Task: estimate the r2SCAN meta-GGA result for hexagonal LiHfNO in P6̄m2.
Answer: calculated E_gap 2.22 eV

Task: estimate the PET-OMat-S (machine-learned potential) result for rhombohedral intermetallic Au₃In₂Sn in R32.
Answer: stiffness matrix element C11 68.25 GPa, stiffness matrix element C12 61.75 GPa, stiffness matrix element C13 60.49 GPa, stiffness matrix element C33 101.3 GPa and stiffness matrix element C44 0.12 GPa

Q: What does DFT (PBEsol) give for Ni3S in Cmcm (+1.5% biaxial strain in the (001) plane)?
A: The lowest optical phonon frequency at Γ (imaginary shown as negative) is 73.77 cm⁻¹.

Q: What does DFT (PBEsol) give for tetragonal intermetallic SrNb₂Au₂ in I4/mmm?
A: The mean density of states in a window of roughly ±0.2 eV centred on EF is 1.004 states/eV per atom.